Computed values

V₇FeAg₇BaF₄₈ (Cm) was studied in DFT-HSE06, where its calculated bandgap equals 0.71 eV.